Crystal  Symmetry  System  Method  Remark  Result
gaseous OsF3  -  name: osmium trifluoride  ωB97X-D3(BJ)  -  zero-point energy 0.158 eV
Ir(111)-(2×2) with 0.25 ML of O in fcc sites  -  F atom (bonded to Ir of the surface) of reacted CF2 (split into CF (on Ir and O) and F (on Ir)), coverage 0.98 per nm²  RPBE ΔSCF on r2SCAN+rVV10 geometries  not checked against measurements; other products may be lower  core-level F 1s binding-energy shift (relative to F bonded to C in gaseous CF2, after adding the adsorbate-free surface's work function) -7.87 eV
isolated Fe atom on substrate-free 1H-WSe₂ single layer with two side-by-side through-thickness Se divacancies  -  -  rev-vdW-DF2 on r2SCAN+rVV10 geometries  the same calculation in r2SCAN+rVV10 missed its lab check  binding energy (at its deepest site, against the free atom, positive if bound) 4.09 eV; energy relative to the free atom (at the transition state for passing through) -3.43 eV; energy relative to an adatom on the pristine sheet (at its deepest site) -2.55 eV; energy relative to an adatom on the pristine sheet (at the transition state for passing through) -1.90 eV
Mg-Rh compound Mg₂Rh  I4/mmm  -  RPBE + Boltzmann transport  the same calculation in r2SCAN missed its lab check  phonon-limited resistivity at 373 K (along a) 9.61 μΩ cm; phonon-limited resistivity at 373 K (along c) 6.94 μΩ cm; phonon-limited resistivity at 373 K (averaged over directions) 8.52 μΩ cm
TiN(111) with a mixed O/OH termination (O:OH = 2:1) filling all sites of the next N layer  -  surface Ti atom (bonded to 3 O, and to O and N of the adsorbate; 0.8 Å above the adsorbate-free surface's top heavy atom) beside intact adsorbed NO, coverage 1.08 per nm²  r2SCAN on r2SCAN+rVV10 geometries  an idealized termination; a bond of the surface opens  Bader charge of Ti (ground state) 2.20 e; Bader charge of Ti (with the core hole, counting its charge) 1.89 e
Pd-In compound Pd₃In  Pm3̄m  r2SCAN structure  PBEsol  -  ballistic conductance per area (across the (001) plane) 0.755 ×10¹⁵ S/m²; ballistic conductance per area (across the (110) plane) 0.778 ×10¹⁵ S/m²; ballistic conductance per area (across the (111) plane) 0.783 ×10¹⁵ S/m²
AlN (aluminum nitride)  P6₃mc  decohesion at a (101̄0) layer of interstitial hydrogen atoms, wurtzite structure, 6.47 H per nm² or 1 per primitive cell of the plane, neutral cell, cut between atomic planes 1.79 Å apart, with Al and N outermost on both sides  r2SCAN  not checked against measurements  change in the rigid work of separation per H atom (from the pure crystal's) -1.13 eV; peak traction (in rigid separation) 38.1 GPa; relative change in the peak traction (from the pure crystal's) -14.5 %
Si–O bond cleavage by aqueous F⁻ in the low-k organosilicate cluster model Si(CH₃)₃-OSiH₃  -  3 further explicit waters, etchant at 1 mol/L, associative path  ωB97M-V/C-PCM//B3LYP-D4  this method missed its lab check  Gibbs energy barrier at 25 °C (largest rise from the reactants or any minimum reached first) 83.8 kJ/mol; log10 of the Eyring rate per bond in s⁻¹ (25 °C, 1 mol/L of etchant) -1.9
the gas-phase dissociation TiH3(SH) → TiH2(SH) + H  -  -  PBE0-D3(BJ)//ωB97X-D3(BJ)  not checked against measurements  bond dissociation energy at 0 K 2.19 eV
θ-TaN(0001), with a full layer of NH in the places of the next N  -  surface N atom (bonded to H and 3 Ta, and to Hf of the adsorbate; 0.1 Å above the adsorbate-free surface's top heavy atom; one of 2 alike) beside the adsorbed product of the step N-H* + HfCl4 → N-HfCl3* + HCl, coverage 1.12 per nm²  RPBE ΔSCF on r2SCAN+rVV10 geometries  its lab check passed, but had no case like this; an idealized termination; the slab is probably too thin, so it may be 0.4 eV off; the product may have lower forms  core-level N 1s binding energy (from the Fermi level, calibrated to one measured line) 397.08 eV; core-level N 1s binding-energy shift (relative to the substrate's own line) -0.94 eV
the gas-phase dissociation Ru(cod)(CO)3 → Ru(CO)3 + cod  -  cod: 1,5-cyclooctadiene  PBE0-D3(BJ)//ωB97X-D3(BJ)  not checked against measurements  bond dissociation energy at 0 K 2.49 eV
the reaction 1/2 [RhCl(PF3)2]2(g) + 1/2 H2O(g) → Rh(s) + 2 PF3(g) + 1/4 O2(g) + HCl(g)  -  -  rev-vdW-DF2  this method missed its lab check, putting depositions too far uphill  electronic reaction energy 2.27 eV; reaction free energy with each gas at 1 bar (200 °C) 0.37 eV; reaction free energy with each gas at 1 bar (300 °C) 0.02 eV; reaction free energy with each gas at 1 bar (400 °C) -0.32 eV
gas-phase dissociation RuCpH(CO)⁻ → RuH(CO) + Cp⁻  -  -  ωB97M-V//ωB97X-D3(BJ)  not checked against measurements  dissociation energy at 0 K 3.37 eV
amorphous In-Ga-Zn oxide (In:Ga:Zn = 2:2:1)  -  O atom (neighbours Ga at 1.81 Å (which has 4 O), Ga at 1.92 Å (5 O), In at 2.18 Å (6 O)), defect-free, quenched sample 1, 1 eV broadening, energy scale calibrated to ZnO's measured peak  r2SCAN with half a core hole  not checked against measurements; a learned potential made the glass  peak cross-section of the O K-edge absorption (1st of 2 peaks) 1.39 Mb; peak cross-section of the O K-edge absorption (2nd of 2 peaks) 0.49 Mb
amorphous oxide of In and Zn in the atomic ratio 2:1  -  O atom (bonded to 4 In at 2.14 to 2.22 Å), defect-free, quenched sample 1  HSE06 on r2SCAN geometries  such values missed their lab check; a learned potential made the glass  quadrupole coupling C_Q of ¹⁷O 2.70 MHz
Si(001)-(2×1):H surface (termination intact outside the sites involved)  -  band of the Ge-Si stretch of SiH3 bonded to Ge (mixed with the motion of the slab's own bonds; one mode per cell) at the reacting site after the step SiH3Cl(g) → SiH3* + Cl* (at neighbouring atoms of two dimers in one row (bare Ge and bare Ge)), 2.4 nm² cell  rev-vdW-DF2  the product may have lower forms  mean length of the stretching bonds 2.392 Å
amorphous oxide of In and Ga in the atomic ratio 1:1  -  O atom (bonded to 1 In and 2 Ga; 2.99 Å from the defect) at an O vacancy holding one H (charge -1; as H on metal; the missing O was bonded to 1 In and 2 Ga; nearest metals Ga at 1.9 Å, Ga at 2.1 Å, In at 2.2 Å, In at 3.5 Å and Ga at 3.7 Å)  r2SCAN  such values missed their lab check; a learned potential made the glass; metals trap two of the electrons, and in HSE06 such forms are almost never as stable as charge +1  quadrupole coupling C_Q of ¹⁷O 4.91 MHz; field-gradient asymmetry η 0.52
amorphous oxide of Ga and Zn in the atomic ratio 1:2  -  O atom (bonded to 2 Ga and 2 Zn; 3.21 Å from the defect) at an O vacancy (charge +2; the missing O was bonded to 2 Ga and 2 Zn; nearest metals Ga at 2.1 Å, Zn at 2.4 Å, Zn at 2.8 Å, Ga at 3.0 Å and Zn at 3.4 Å)  r2SCAN  such values missed their lab check; a learned potential made the glass; includes a lasting rearrangement of the glass  quadrupole coupling C_Q of ¹⁷O -4.27 MHz; field-gradient asymmetry η 0.70
(111)-oriented germanium in which every top surface atom carries one H atom  -  etch step (*Ge)3Ge(OH) + HF(g) → (*Ge)2GeF(OH) + *GeH (HF breaking the Ge-Ge back bond), 1.25 nm² cell  r2SCAN+rVV10  a structure isn't fully relaxed  zero-point correction to the transition-state energy (relative to the separated reactants) -0.08 eV; zero-point correction to the adsorption energy before reaction 0.08 eV; zero-point correction to the reaction energy (from the separated reactants to the product) 0.00 eV
surface of dried amorphous SiO₂, with exposed Si atoms under strain and 1.4 free OH per square nanometre  -  surface O atom (bonded to Cl of the adsorbate; 1.3 Å above the adsorbate-free surface's top heavy atom) beside reacted ClF3 (split into ClFO (with O from the slab, with no bond to the surface) and 2 × F (on Si)), coverage 0.69 per nm²  r2SCAN+rVV10  one small patch, and a learned potential made the glass; the surface is metastable, as it has a lower form; other products may be lower  bond length O-Cl (to the adsorbate) 1.49 Å
homogeneous gas reaction MoOCl₄ + SiCl₂ → MoO(SiCl₃)Cl₃ (bond insertion)  -  -  ωB97X-D3(BJ)  -  Mo-Cl distance (reacting bond in the first reactant) 2.27 Å; Mo-Cl Mayer bond order (reacting bond in the first reactant) 1.09; Hirshfeld charge on the Mo in the first reactant 0.82 e
heavily titanium-doped In₂O₃ (Ia-3) with 6.25% indium-site substitution (1.9×10²¹ cm⁻³)  -  periodic array of neutral dopants, site beside 6 O, at the undoped r2SCAN lattice, site symmetry 2, no spin-orbit coupling  TASK on r2SCAN geometries  not checked against measurements; another form is close in energy, and other methods may prefer it; dopant states pin the Fermi level, so the carrier count is an estimate  mean energy of the lowest Ti d level in the conduction band (above the valence band edge) 4.23 eV; bottom of the lowest Ti d level in the conduction band (above the valence band edge) 4.10 eV; top of the lowest Ti d level in the conduction band (above the valence band edge) 4.30 eV; filling of the lowest Ti d level in the conduction band 8 %; share on Ti of the lowest Ti d level in the conduction band 69 %
gas-phase electron–CoOBr collision process yielding the CoO⁺ fragment ion, a neutral Br atom and 2 free electrons  -  -  PBE0-D3(BJ)//ωB97X-D3(BJ)  not checked against measurements  thermochemical threshold energy at 0 K 12.16 eV
amorphous Si₃N₄ bearing 4.3 fluorine atoms and 4.3 NH groups per square nanometer  -  reaction Mo(CO)6 → MoC6O6* (in which the surface's Si-N bond parts), 1.16 nm² cell  r2SCAN+rVV10  one patch of a glass that a learned potential made; the slab has a lower form  O-Si distance at the transition state (a bond that the reaction forms) 2.25 Å; C-N distance at the transition state (a bond that the reaction forms) 1.64 Å; Si-N distance at the transition state (a bond that the reaction breaks) 1.90 Å; lower bound on the transition state's imaginary frequency 270 cm-1